Relaxed structures from a DFT study of Y at the (10-11)[1-210] symmetric tilt grain boundary in hcp Ru

They can include metastable forms and reference structures, such as a clean host or a free molecule. Learned potentials proposed many of the starting structures, and made any amorphous part.

A periodic cell (Ru139Y), relaxed in r2SCAN with the first 20 atoms held:
140
Lattice="6.7603 -4.8633 0 6.7603 4.8633 0 0 0 28.8611" pbc="T T T"
Ru 6.084 -2.667 0
Ru 8.788 -2.667 0
Ru 2.028 -0.428 0
Ru 4.732 -0.428 0
Ru 7.436 -0.428 0
Ru 10.14 -0.428 0
Ru 12.844 -0.428 0
Ru 4.732 2.196 0
Ru 7.436 2.196 0
Ru 10.14 2.196 0
Ru 7.436 -4.095 1.885
Ru 3.38 0.768 1.885
Ru 6.084 0.768 1.885
Ru 8.788 0.768 1.885
Ru 11.492 0.768 1.885
Ru 7.436 -4.095 26.977
Ru 3.38 0.768 26.977
Ru 6.084 0.768 26.977
Ru 8.788 0.768 26.977
Ru 11.492 0.768 26.977
Ru 4.73 -1.519 2.271
Ru 7.435 -1.518 2.272
Ru 10.139 -1.518 2.271
Ru 6.083 3.344 2.271
Ru 8.786 3.345 2.271
Ru 6.083 -3.007 3.968
Ru 8.789 -3.008 3.965
Ru 4.732 1.854 3.964
Ru 7.435 1.855 3.964
Ru 10.139 1.855 3.965
Ru 0.674 -0.391 4.287
Ru 3.38 -0.392 4.287
Ru 6.083 -0.393 4.287
Ru 8.786 -0.392 4.286
Ru 11.492 -0.391 4.286
Ru 4.733 -1.881 5.999
Ru 7.433 -1.881 5.999
Ru 10.14 -1.878 6.001
Ru 6.083 2.984 6.001
Ru 8.786 2.985 6.001
Ru 6.082 -4.125 6.348
Ru 2.025 0.742 6.346
Ru 4.73 0.742 6.346
Ru 7.434 0.742 6.346
Ru 10.139 0.742 6.346
Ru 3.377 -0.75 8.044
Ru 11.489 -0.752 8.044
Ru 8.789 -0.75 8.043
Ru 7.437 4.111 8.044
Ru 6.083 -0.757 8.053
Ru 4.728 -2.993 8.391
Ru 7.435 -2.993 8.391
Ru 3.378 1.868 8.386
Ru 6.082 1.868 8.393
Ru 8.785 1.868 8.386
Ru 2.035 0.381 10.105
Ru 4.732 0.384 10.084
Ru 7.432 0.384 10.084
Ru 10.128 0.382 10.105
Ru 12.842 0.366 10.118
Ru 3.381 -1.872 10.425
Ru 6.081 -1.875 10.446
Ru 8.782 -1.873 10.425
Ru 4.72 2.992 10.434
Ru 7.442 2.992 10.434
Ru 7.451 -3.395 12.101
Ru 6.082 1.5 12.122
Ru 11.474 1.468 12.1
Ru 3.364 1.517 12.16
Ru 8.801 1.516 12.16
Ru 4.696 -0.715 12.435
Ru 7.466 -0.715 12.435
Ru 2.035 -0.791 12.527
Ru 10.126 -0.791 12.527
Ru 6.08 4.097 12.538
Ru 3.275 -2.252 14.431
Ru 8.888 -2.253 14.431
Y 6.081 -2.192 14.431
Ru 0.7 0.344 14.431
Ru 3.418 0.349 14.43
Ru 8.744 0.348 14.43
Ru 11.461 0.345 14.431
Ru 6.081 0.493 14.431
Ru 4.716 2.633 14.431
Ru 7.447 2.633 14.432
Ru 2.035 -0.791 16.334
Ru 10.126 -0.791 16.333
Ru 6.08 4.097 16.323
Ru 4.695 -0.714 16.426
Ru 7.464 -0.714 16.426
Ru 3.363 1.517 16.701
Ru 6.082 1.502 16.739
Ru 8.8 1.516 16.702
Ru 7.451 -3.394 16.761
Ru 11.473 1.469 16.761
Ru 3.381 -1.872 18.436
Ru 6.081 -1.875 18.415
Ru 8.782 -1.873 18.436
Ru 4.72 2.992 18.427
Ru 7.442 2.993 18.428
Ru 12.842 0.365 18.743
Ru 2.034 0.38 18.755
Ru 4.731 0.384 18.777
Ru 7.432 0.384 18.777
Ru 10.128 0.381 18.756
Ru 4.728 -2.994 20.47
Ru 7.435 -2.994 20.47
Ru 3.378 1.867 20.475
Ru 6.081 1.868 20.468
Ru 8.784 1.867 20.475
Ru 3.376 -0.751 20.818
Ru 6.082 -0.758 20.808
Ru 8.789 -0.75 20.818
Ru 11.488 -0.753 20.818
Ru 7.436 4.11 20.818
Ru 6.082 -4.125 22.513
Ru 2.025 0.743 22.515
Ru 4.73 0.743 22.515
Ru 7.434 0.743 22.515
Ru 10.139 0.743 22.515
Ru 4.733 -1.881 22.863
Ru 7.434 -1.881 22.863
Ru 10.14 -1.877 22.861
Ru 6.083 2.985 22.861
Ru 8.787 2.986 22.861
Ru 0.675 -0.391 24.575
Ru 3.38 -0.392 24.576
Ru 6.083 -0.392 24.575
Ru 8.786 -0.392 24.576
Ru 11.492 -0.391 24.576
Ru 6.083 -3.008 24.894
Ru 8.788 -3.008 24.897
Ru 4.731 1.854 24.898
Ru 7.434 1.855 24.897
Ru 10.138 1.855 24.897
Ru 4.73 -1.519 26.59
Ru 7.435 -1.519 26.59
Ru 10.139 -1.52 26.591
Ru 6.082 3.343 26.591
Ru 8.786 3.344 26.591

A periodic cell (Ru139Y), relaxed in r2SCAN with the first 20 atoms held:
140
Lattice="6.7603 -4.8633 0 6.7603 4.8633 0 0 0 28.8611" pbc="T T T"
Ru 6.084 -2.667 0
Ru 8.788 -2.667 0
Ru 2.028 -0.428 0
Ru 4.732 -0.428 0
Ru 7.436 -0.428 0
Ru 10.14 -0.428 0
Ru 12.844 -0.428 0
Ru 4.732 2.196 0
Ru 7.436 2.196 0
Ru 10.14 2.196 0
Ru 7.436 -4.095 1.885
Ru 3.38 0.768 1.885
Ru 6.084 0.768 1.885
Ru 8.788 0.768 1.885
Ru 11.492 0.768 1.885
Ru 7.436 -4.095 26.977
Ru 3.38 0.768 26.977
Ru 6.084 0.768 26.977
Ru 8.788 0.768 26.977
Ru 11.492 0.768 26.977
Ru 4.731 -1.518 2.271
Ru 7.435 -1.519 2.271
Ru 10.138 -1.518 2.271
Ru 6.083 3.345 2.27
Ru 8.787 3.345 2.27
Ru 6.086 -3.008 3.961
Ru 8.785 -3.008 3.961
Ru 4.732 1.857 3.966
Ru 7.435 1.857 3.966
Ru 10.139 1.857 3.966
Ru 0.675 -0.393 4.286
Ru 3.377 -0.387 4.287
Ru 6.084 -0.391 4.286
Ru 8.787 -0.391 4.287
Ru 11.493 -0.387 4.286
Ru 4.727 -1.876 5.997
Ru 7.435 -1.88 6.01
Ru 10.143 -1.875 5.997
Ru 6.082 2.988 5.996
Ru 8.788 2.988 5.996
Ru 6.081 -4.117 6.346
Ru 2.027 0.747 6.346
Ru 4.731 0.745 6.341
Ru 7.434 0.744 6.349
Ru 10.137 0.744 6.341
Ru 6.088 -0.743 8.022
Ru 8.781 -0.743 8.022
Ru 3.383 -0.744 8.055
Ru 11.485 -0.743 8.055
Ru 7.435 4.104 8.06
Ru 4.733 -2.987 8.38
Ru 7.433 -2.99 8.419
Ru 3.374 1.876 8.38
Ru 6.08 1.869 8.397
Ru 8.787 1.869 8.397
Ru 2.056 0.346 10.059
Ru 12.812 0.347 10.058
Ru 4.712 0.392 10.118
Ru 7.433 0.366 10.116
Ru 10.157 0.392 10.118
Ru 3.367 -1.877 10.448
Ru 6.037 -1.82 10.381
Ru 8.83 -1.819 10.381
Ru 4.74 2.987 10.447
Ru 7.434 3.012 10.454
Ru 6.075 1.483 12.136
Ru 8.793 1.482 12.136
Y 7.434 -3.306 12.235
Ru 3.465 1.48 12.16
Ru 11.403 1.48 12.16
Ru 7.432 -0.632 12.536
Ru 2.064 -0.882 12.573
Ru 4.764 -0.828 12.557
Ru 10.101 -0.829 12.557
Ru 6.04 3.982 12.573
Ru 3.357 0.39 14.432
Ru 6.069 0.402 14.449
Ru 8.797 0.401 14.449
Ru 11.508 0.39 14.431
Ru 7.433 2.635 14.409
Ru 3.403 -2.236 14.47
Ru 0.673 0.344 14.525
Ru 4.702 2.627 14.468
Ru 6.057 -2.202 14.594
Ru 8.809 -2.202 14.595
Ru 2.024 -0.783 16.371
Ru 4.715 -0.771 16.358
Ru 7.432 -0.777 16.357
Ru 10.15 -0.771 16.358
Ru 6.08 4.081 16.371
Ru 4.727 -3.37 16.722
Ru 3.379 1.493 16.723
Ru 6.08 1.505 16.741
Ru 8.787 1.505 16.741
Ru 7.433 -3.356 16.751
Ru 3.381 -1.874 18.433
Ru 6.077 -1.873 18.434
Ru 8.789 -1.873 18.434
Ru 4.725 2.99 18.434
Ru 7.433 2.987 18.438
Ru 2.027 0.37 18.766
Ru 4.732 0.376 18.758
Ru 7.433 0.374 18.756
Ru 10.134 0.376 18.758
Ru 12.839 0.37 18.766
Ru 4.73 -3.002 20.472
Ru 7.433 -3 20.471
Ru 3.377 1.861 20.472
Ru 6.081 1.865 20.473
Ru 8.785 1.865 20.473
Ru 3.378 -0.758 20.817
Ru 6.081 -0.756 20.818
Ru 8.787 -0.756 20.818
Ru 11.49 -0.758 20.817
Ru 7.434 4.106 20.818
Ru 6.082 -4.123 22.515
Ru 2.026 0.74 22.515
Ru 4.73 0.739 22.516
Ru 7.434 0.739 22.516
Ru 10.138 0.739 22.517
Ru 4.732 -1.882 22.862
Ru 7.435 -1.881 22.862
Ru 10.138 -1.882 22.863
Ru 6.082 2.982 22.862
Ru 8.788 2.982 22.862
Ru 0.675 -0.393 24.576
Ru 3.379 -0.393 24.576
Ru 6.084 -0.393 24.575
Ru 8.787 -0.393 24.575
Ru 11.491 -0.393 24.576
Ru 6.083 -3.01 24.897
Ru 8.787 -3.01 24.897
Ru 4.731 1.853 24.898
Ru 7.435 1.854 24.898
Ru 10.139 1.853 24.898
Ru 4.73 -1.52 26.591
Ru 7.435 -1.521 26.591
Ru 10.139 -1.52 26.591
Ru 6.083 3.344 26.591
Ru 8.787 3.344 26.591

A periodic cell (Ru139Y), relaxed in r2SCAN with the first 20 atoms held:
140
Lattice="6.7603 -4.8633 0 6.7603 4.8633 0 0 0 28.8611" pbc="T T T"
Ru 6.084 -2.667 0
Ru 8.788 -2.667 0
Ru 2.028 -0.428 0
Ru 4.732 -0.428 0
Ru 7.436 -0.428 0
Ru 10.14 -0.428 0
Ru 12.844 -0.428 0
Ru 4.732 2.196 0
Ru 7.436 2.196 0
Ru 10.14 2.196 0
Ru 7.436 -4.095 1.885
Ru 3.38 0.768 1.885
Ru 6.084 0.768 1.885
Ru 8.788 0.768 1.885
Ru 11.492 0.768 1.885
Ru 7.436 -4.095 26.977
Ru 3.38 0.768 26.977
Ru 6.084 0.768 26.977
Ru 8.788 0.768 26.977
Ru 11.492 0.768 26.977
Ru 4.73 -1.519 2.27
Ru 7.435 -1.518 2.274
Ru 10.139 -1.519 2.27
Ru 6.083 3.344 2.269
Ru 8.786 3.344 2.27
Ru 6.084 -3.009 3.964
Ru 8.788 -3.009 3.964
Ru 4.732 1.854 3.964
Ru 7.436 1.854 3.965
Ru 10.139 1.855 3.965
Ru 0.675 -0.391 4.287
Ru 3.378 -0.391 4.287
Ru 6.085 -0.394 4.286
Ru 8.785 -0.395 4.286
Ru 11.492 -0.391 4.286
Ru 4.73 -1.884 6
Ru 7.435 -1.881 6.003
Ru 10.141 -1.884 6
Ru 6.081 2.983 5.999
Ru 8.789 2.983 5.999
Ru 6.081 -4.128 6.342
Ru 2.027 0.736 6.342
Ru 4.726 0.739 6.345
Ru 10.143 0.739 6.345
Ru 7.434 0.738 6.35
Ru 3.382 -0.765 8.047
Ru 11.488 -0.764 8.047
Ru 6.076 -0.745 8.038
Ru 8.794 -0.746 8.038
Ru 7.435 4.1 8.053
Ru 4.733 -3.005 8.391
Ru 7.434 -3.008 8.402
Ru 3.375 1.858 8.391
Ru 6.075 1.875 8.385
Ru 8.793 1.875 8.385
Ru 2.031 0.356 10.117
Ru 4.744 0.382 10.137
Ru 7.435 0.415 10.056
Ru 10.124 0.382 10.138
Ru 12.838 0.356 10.118
Ru 3.393 -1.865 10.436
Ru 6.038 -1.899 10.369
Ru 8.83 -1.899 10.369
Ru 4.714 2.998 10.436
Ru 7.433 2.967 10.463
Ru 7.434 -3.528 12.109
Ru 4.767 -3.336 12.16
Ru 3.341 1.527 12.161
Ru 6.046 1.551 12.162
Ru 8.822 1.55 12.162
Y 7.432 -0.9 12.532
Ru 4.635 -0.771 12.539
Ru 10.23 -0.771 12.539
Ru 2.038 -0.796 12.569
Ru 6.067 4.067 12.568
Ru 3.385 0.406 14.449
Ru 11.482 0.407 14.448
Ru 3.386 -2.202 14.459
Ru 0.673 0.401 14.454
Ru 6.062 0.443 14.483
Ru 8.804 0.443 14.483
Ru 7.434 2.634 14.471
Ru 4.721 2.662 14.458
Ru 6.048 -2.255 14.604
Ru 8.819 -2.256 14.604
Ru 2.022 -0.77 16.345
Ru 7.431 -0.771 16.334
Ru 6.082 4.094 16.345
Ru 4.724 -0.766 16.367
Ru 10.139 -0.767 16.367
Ru 4.724 -3.351 16.735
Ru 7.434 -3.354 16.726
Ru 3.382 1.513 16.735
Ru 6.085 1.521 16.755
Ru 8.782 1.52 16.755
Ru 3.381 -1.861 18.439
Ru 6.081 -1.862 18.436
Ru 8.785 -1.862 18.436
Ru 4.725 3.002 18.439
Ru 7.434 2.996 18.43
Ru 2.028 0.38 18.762
Ru 4.729 0.383 18.764
Ru 7.433 0.383 18.753
Ru 10.137 0.384 18.764
Ru 12.838 0.38 18.762
Ru 4.729 -2.991 20.471
Ru 7.433 -2.997 20.471
Ru 3.376 1.873 20.471
Ru 6.082 1.871 20.473
Ru 8.784 1.871 20.473
Ru 8.784 -0.75 20.821
Ru 3.376 -0.75 20.817
Ru 6.084 -0.75 20.821
Ru 11.492 -0.75 20.817
Ru 7.434 4.112 20.814
Ru 6.082 -4.118 22.516
Ru 2.025 0.746 22.516
Ru 4.729 0.744 22.516
Ru 7.434 0.744 22.516
Ru 10.138 0.745 22.516
Ru 4.731 -1.876 22.862
Ru 7.435 -1.875 22.86
Ru 10.139 -1.876 22.863
Ru 6.083 2.987 22.863
Ru 8.787 2.987 22.863
Ru 0.675 -0.389 24.577
Ru 3.379 -0.389 24.576
Ru 6.083 -0.39 24.576
Ru 8.787 -0.389 24.576
Ru 11.491 -0.389 24.576
Ru 6.083 -3.008 24.899
Ru 8.787 -3.007 24.899
Ru 4.731 1.857 24.897
Ru 7.435 1.857 24.897
Ru 10.139 1.857 24.897
Ru 4.73 -1.519 26.591
Ru 7.435 -1.519 26.591
Ru 10.139 -1.519 26.591
Ru 6.083 3.345 26.591
Ru 8.787 3.345 26.591

A periodic cell (Ru139Y), relaxed in r2SCAN with the first 20 atoms held:
140
Lattice="6.7603 -4.8633 0 6.7603 4.8633 0 0 0 28.8611" pbc="T T T"
Ru 6.084 -2.667 0
Ru 8.788 -2.667 0
Ru 2.028 -0.428 0
Ru 4.732 -0.428 0
Ru 7.436 -0.428 0
Ru 10.14 -0.428 0
Ru 12.844 -0.428 0
Ru 4.732 2.196 0
Ru 7.436 2.196 0
Ru 10.14 2.196 0
Ru 7.436 -4.095 1.885
Ru 3.38 0.768 1.885
Ru 6.084 0.768 1.885
Ru 8.788 0.768 1.885
Ru 11.492 0.768 1.885
Ru 7.436 -4.095 26.977
Ru 3.38 0.768 26.977
Ru 6.084 0.768 26.977
Ru 8.788 0.768 26.977
Ru 11.492 0.768 26.977
Ru 4.73 -1.519 2.272
Ru 7.435 -1.518 2.272
Ru 10.139 -1.519 2.272
Ru 6.082 3.344 2.27
Ru 8.787 3.343 2.27
Ru 6.082 -3.008 3.964
Ru 8.788 -3.009 3.964
Ru 4.731 1.854 3.965
Ru 7.435 1.856 3.966
Ru 10.139 1.855 3.965
Ru 0.675 -0.39 4.289
Ru 3.378 -0.392 4.287
Ru 6.083 -0.391 4.286
Ru 8.786 -0.392 4.286
Ru 11.491 -0.392 4.287
Ru 4.732 -1.878 6.003
Ru 7.435 -1.881 6.001
Ru 10.138 -1.878 6.003
Ru 6.083 2.984 6.001
Ru 8.786 2.984 6.001
Ru 6.083 -4.124 6.345
Ru 2.025 0.74 6.345
Ru 4.731 0.742 6.348
Ru 7.434 0.744 6.347
Ru 10.137 0.742 6.348
Ru 3.379 -0.756 8.045
Ru 6.081 -0.752 8.042
Ru 8.788 -0.753 8.041
Ru 11.49 -0.755 8.045
Ru 7.434 4.111 8.047
Ru 4.727 -2.996 8.39
Ru 7.433 -2.994 8.394
Ru 3.38 1.867 8.39
Ru 6.081 1.865 8.388
Ru 8.786 1.864 8.388
Ru 2.032 0.386 10.103
Ru 4.729 0.376 10.105
Ru 7.433 0.379 10.117
Ru 10.138 0.376 10.105
Ru 12.835 0.386 10.104
Ru 3.372 -1.874 10.436
Ru 6.068 -1.853 10.417
Ru 8.798 -1.852 10.417
Ru 4.734 2.989 10.436
Ru 7.433 2.989 10.452
Ru 7.433 -3.32 12.046
Ru 4.744 -3.368 12.142
Ru 3.362 1.495 12.142
Ru 6.08 1.488 12.145
Ru 8.786 1.487 12.144
Ru 2.094 -0.823 12.453
Ru 4.729 -0.78 12.511
Ru 7.432 -0.791 12.547
Ru 10.136 -0.78 12.511
Ru 6.011 4.041 12.454
Ru 3.351 -2.172 14.431
Ru 6.053 -2.124 14.43
Ru 8.812 -2.124 14.43
Y 0.674 0.405 14.431
Ru 3.45 0.428 14.43
Ru 6.064 0.416 14.43
Ru 8.801 0.416 14.43
Ru 11.415 0.428 14.431
Ru 7.432 2.548 14.43
Ru 4.754 2.693 14.431
Ru 4.728 -0.781 16.349
Ru 7.432 -0.79 16.313
Ru 10.135 -0.78 16.35
Ru 2.094 -0.822 16.408
Ru 6.01 4.041 16.407
Ru 4.744 -3.368 16.719
Ru 3.362 1.495 16.719
Ru 6.08 1.488 16.717
Ru 8.786 1.488 16.717
Ru 7.433 -3.318 16.815
Ru 3.372 -1.874 18.425
Ru 6.068 -1.853 18.445
Ru 8.798 -1.852 18.445
Ru 4.733 2.989 18.425
Ru 7.433 2.989 18.409
Ru 7.432 0.378 18.744
Ru 2.031 0.386 18.758
Ru 4.728 0.376 18.755
Ru 10.138 0.376 18.755
Ru 12.834 0.386 18.758
Ru 4.727 -2.997 20.471
Ru 7.433 -2.996 20.467
Ru 3.379 1.867 20.471
Ru 6.08 1.864 20.473
Ru 8.785 1.864 20.473
Ru 3.378 -0.756 20.816
Ru 6.081 -0.753 20.82
Ru 8.787 -0.753 20.82
Ru 11.489 -0.756 20.816
Ru 7.434 4.11 20.814
Ru 6.083 -4.123 22.516
Ru 2.025 0.74 22.516
Ru 4.731 0.743 22.513
Ru 7.434 0.744 22.514
Ru 10.137 0.743 22.513
Ru 4.732 -1.877 22.859
Ru 7.435 -1.88 22.861
Ru 10.138 -1.878 22.859
Ru 6.083 2.984 22.861
Ru 8.787 2.985 22.861
Ru 0.675 -0.39 24.573
Ru 3.379 -0.391 24.575
Ru 6.083 -0.391 24.576
Ru 8.786 -0.391 24.576
Ru 11.491 -0.391 24.575
Ru 6.082 -3.009 24.898
Ru 8.788 -3.009 24.898
Ru 4.731 1.854 24.896
Ru 7.435 1.855 24.896
Ru 10.139 1.854 24.896
Ru 4.73 -1.52 26.59
Ru 7.435 -1.518 26.589
Ru 10.139 -1.52 26.59
Ru 6.082 3.343 26.591
Ru 8.787 3.343 26.592

A slab (Ru139Y), relaxed in r2SCAN with the first 20 atoms held:
140
Lattice="6.7603 -4.8633 0 6.7603 4.8633 0 0 0 39.89" pbc="T T F"
Ru 7.432 -4.081 17.035
Ru 3.376 0.782 17.035
Ru 6.08 0.782 17.035
Ru 8.784 0.782 17.035
Ru 11.488 0.782 17.035
Ru 6.08 -2.662 18.92
Ru 8.784 -2.662 18.92
Ru 2.024 -0.418 18.92
Ru 4.728 -0.418 18.92
Ru 7.432 -0.418 18.92
Ru 10.136 -0.418 18.92
Ru 12.84 -0.418 18.92
Ru 4.728 2.201 18.92
Ru 7.432 2.201 18.92
Ru 10.136 2.201 18.92
Ru 7.432 -4.086 20.806
Ru 3.376 0.777 20.806
Ru 6.08 0.777 20.806
Ru 8.784 0.777 20.806
Ru 11.488 0.777 20.806
Ru 2.024 -0.717 6.503
Ru 4.728 -0.717 6.503
Ru 7.432 -0.717 6.503
Ru 10.136 -0.717 6.503
Ru 6.08 4.146 6.503
Ru 4.727 -3.374 6.783
Ru 7.431 -3.374 6.783
Ru 3.375 1.489 6.783
Ru 6.079 1.489 6.783
Ru 8.783 1.489 6.783
Ru 3.375 -1.839 8.44
Ru 6.079 -1.839 8.44
Ru 8.783 -1.839 8.44
Ru 4.727 3.024 8.44
Ru 7.431 3.024 8.44
Ru 2.022 0.398 8.765
Ru 4.726 0.398 8.765
Ru 7.43 0.398 8.765
Ru 10.134 0.398 8.765
Ru 12.838 0.398 8.765
Ru 4.727 -2.984 10.515
Ru 7.431 -2.984 10.515
Ru 3.375 1.879 10.515
Ru 6.079 1.879 10.515
Ru 8.783 1.879 10.515
Ru 3.376 -0.74 10.854
Ru 6.08 -0.74 10.854
Ru 8.784 -0.74 10.854
Ru 11.488 -0.74 10.854
Ru 7.432 4.123 10.854
Ru 6.08 -4.108 12.553
Ru 2.024 0.755 12.553
Ru 4.728 0.755 12.553
Ru 7.432 0.755 12.553
Ru 10.136 0.755 12.553
Ru 4.727 -1.864 12.904
Ru 7.432 -1.864 12.904
Ru 10.136 -1.864 12.904
Ru 6.079 2.999 12.904
Ru 8.784 2.999 12.904
Ru 0.671 -0.38 14.626
Ru 3.375 -0.38 14.626
Ru 6.08 -0.38 14.626
Ru 8.784 -0.38 14.626
Ru 11.488 -0.38 14.626
Ru 6.08 -2.996 14.942
Ru 8.784 -2.996 14.942
Ru 4.728 1.867 14.942
Ru 7.432 1.867 14.942
Ru 10.136 1.867 14.942
Ru 4.727 -1.507 16.642
Ru 7.432 -1.507 16.642
Ru 10.136 -1.507 16.642
Ru 6.079 3.356 16.642
Ru 8.783 3.356 16.642
Ru 4.727 -1.509 21.198
Ru 7.432 -1.508 21.199
Ru 10.136 -1.509 21.198
Ru 6.079 3.354 21.197
Ru 8.784 3.354 21.197
Ru 6.08 -2.998 22.894
Ru 8.785 -2.998 22.895
Ru 4.728 1.864 22.897
Ru 7.432 1.864 22.898
Ru 10.136 1.864 22.897
Ru 0.671 -0.381 23.218
Ru 3.376 -0.382 23.218
Ru 6.08 -0.382 23.217
Ru 8.783 -0.382 23.217
Ru 11.487 -0.382 23.218
Ru 4.728 -1.868 24.939
Ru 7.432 -1.869 24.939
Ru 10.135 -1.868 24.939
Ru 6.079 2.995 24.937
Ru 8.784 2.995 24.937
Ru 6.079 -4.113 25.28
Ru 2.023 0.751 25.28
Ru 4.728 0.753 25.285
Ru 7.431 0.752 25.284
Ru 10.135 0.753 25.285
Ru 3.375 -0.74 26.991
Ru 6.079 -0.741 26.989
Ru 8.785 -0.741 26.989
Ru 11.488 -0.74 26.991
Ru 7.432 4.124 26.988
Ru 4.724 -2.984 27.336
Ru 7.431 -2.992 27.34
Ru 3.378 1.879 27.336
Ru 6.082 1.881 27.329
Ru 8.781 1.881 27.33
Ru 2.025 0.39 29.038
Ru 4.732 0.377 29.037
Ru 7.431 0.381 29.039
Ru 10.132 0.376 29.037
Ru 12.837 0.39 29.038
Ru 3.368 -1.857 29.388
Ru 6.085 -1.861 29.383
Ru 8.777 -1.861 29.382
Ru 4.734 3.007 29.388
Ru 7.431 3.006 29.393
Ru 4.737 -3.344 31.111
Ru 7.431 -3.343 31.147
Ru 3.364 1.519 31.11
Ru 6.065 1.503 31.113
Ru 8.797 1.503 31.112
Ru 2.017 -0.717 31.439
Ru 4.718 -0.732 31.441
Ru 7.432 -0.726 31.438
Ru 10.144 -0.733 31.441
Ru 6.086 4.147 31.438
Ru 3.32 -2.18 33.126
Ru 6.075 -2.247 33.094
Ru 8.787 -2.248 33.095
Ru 7.432 2.475 33.097
Ru 4.783 2.684 33.126
Ru 6.046 0.381 33.388
Ru 8.818 0.381 33.388
Ru 3.439 0.456 33.385
Ru 11.426 0.455 33.385
Y 0.672 0.147 34.184

A slab (Ru139Y), relaxed in r2SCAN with the first 20 atoms held:
140
Lattice="6.7603 -4.8633 0 6.7603 4.8633 0 0 0 39.89" pbc="T T F"
Ru 7.432 -4.081 17.035
Ru 3.376 0.782 17.035
Ru 6.08 0.782 17.035
Ru 8.784 0.782 17.035
Ru 11.488 0.782 17.035
Ru 6.08 -2.662 18.92
Ru 8.784 -2.662 18.92
Ru 2.024 -0.418 18.92
Ru 4.728 -0.418 18.92
Ru 7.432 -0.418 18.92
Ru 10.136 -0.418 18.92
Ru 12.84 -0.418 18.92
Ru 4.728 2.201 18.92
Ru 7.432 2.201 18.92
Ru 10.136 2.201 18.92
Ru 7.432 -4.086 20.806
Ru 3.376 0.777 20.806
Ru 6.08 0.777 20.806
Ru 8.784 0.777 20.806
Ru 11.488 0.777 20.806
Ru 2.023 -0.718 6.501
Ru 4.728 -0.718 6.501
Ru 7.432 -0.718 6.501
Ru 10.136 -0.718 6.501
Ru 6.08 4.146 6.501
Ru 4.726 -3.375 6.781
Ru 7.431 -3.375 6.781
Ru 3.374 1.489 6.781
Ru 6.078 1.488 6.781
Ru 8.783 1.488 6.781
Ru 3.374 -1.84 8.438
Ru 6.078 -1.84 8.438
Ru 8.782 -1.84 8.438
Ru 4.726 3.023 8.438
Ru 7.43 3.023 8.438
Ru 2.021 0.397 8.762
Ru 4.726 0.397 8.762
Ru 7.43 0.397 8.762
Ru 10.134 0.397 8.762
Ru 12.838 0.397 8.762
Ru 4.727 -2.984 10.513
Ru 7.431 -2.984 10.513
Ru 3.374 1.879 10.513
Ru 6.079 1.879 10.513
Ru 8.783 1.879 10.513
Ru 3.375 -0.741 10.852
Ru 6.079 -0.741 10.852
Ru 8.784 -0.741 10.852
Ru 11.488 -0.741 10.852
Ru 7.431 4.123 10.852
Ru 6.079 -4.108 12.551
Ru 2.023 0.755 12.551
Ru 4.727 0.755 12.551
Ru 7.431 0.755 12.551
Ru 10.136 0.755 12.551
Ru 4.727 -1.865 12.902
Ru 7.431 -1.865 12.902
Ru 10.135 -1.865 12.902
Ru 6.079 2.999 12.902
Ru 8.783 2.999 12.902
Ru 0.671 -0.38 14.625
Ru 3.375 -0.38 14.625
Ru 6.079 -0.38 14.625
Ru 8.784 -0.38 14.625
Ru 11.488 -0.38 14.625
Ru 6.08 -2.996 14.941
Ru 8.784 -2.996 14.941
Ru 4.728 1.867 14.941
Ru 7.432 1.867 14.941
Ru 10.136 1.867 14.941
Ru 4.727 -1.507 16.642
Ru 7.431 -1.507 16.642
Ru 10.135 -1.507 16.641
Ru 6.079 3.356 16.641
Ru 8.783 3.356 16.641
Ru 4.728 -1.508 21.198
Ru 7.431 -1.508 21.198
Ru 10.136 -1.509 21.198
Ru 6.079 3.354 21.199
Ru 8.784 3.354 21.198
Ru 6.08 -2.998 22.898
Ru 8.784 -2.999 22.896
Ru 4.728 1.865 22.898
Ru 7.432 1.865 22.898
Ru 10.136 1.864 22.896
Ru 0.671 -0.382 23.217
Ru 3.375 -0.382 23.217
Ru 6.08 -0.382 23.218
Ru 8.784 -0.382 23.217
Ru 11.488 -0.382 23.217
Ru 4.726 -1.868 24.938
Ru 7.433 -1.868 24.938
Ru 10.137 -1.869 24.939
Ru 6.079 2.994 24.939
Ru 8.783 2.994 24.94
Ru 6.079 -4.111 25.283
Ru 2.024 0.752 25.283
Ru 4.726 0.75 25.286
Ru 7.432 0.75 25.286
Ru 10.135 0.752 25.283
Ru 3.375 -0.741 26.994
Ru 6.08 -0.746 26.996
Ru 8.784 -0.741 26.994
Ru 11.484 -0.739 26.984
Ru 7.435 4.124 26.985
Ru 4.727 -2.981 27.332
Ru 7.431 -2.981 27.332
Ru 3.371 1.875 27.337
Ru 6.079 1.869 27.337
Ru 8.787 1.876 27.338
Ru 4.728 0.379 29.041
Ru 7.431 0.379 29.041
Ru 12.839 0.377 29.025
Ru 2.014 0.395 29.053
Ru 10.145 0.395 29.052
Ru 3.372 -1.856 29.393
Ru 6.079 -1.87 29.393
Ru 8.785 -1.857 29.393
Ru 4.724 2.999 29.37
Ru 7.434 2.999 29.371
Ru 4.743 -3.353 31.117
Ru 7.414 -3.354 31.118
Ru 3.393 1.503 31.12
Ru 6.078 1.528 31.085
Ru 8.764 1.502 31.119
Ru 2.046 -0.723 31.44
Ru 10.114 -0.723 31.439
Ru 6.078 4.15 31.406
Ru 4.753 -0.723 31.475
Ru 7.404 -0.723 31.473
Ru 3.341 -2.312 33.093
Ru 8.816 -2.312 33.091
Ru 4.691 2.666 33.103
Ru 7.466 2.665 33.102
Ru 0.584 0.372 33.401
Ru 3.422 0.369 33.407
Ru 8.738 0.369 33.406
Ru 11.574 0.373 33.4
Ru 6.078 0.586 33.386
Y 6.082 -1.974 34.09
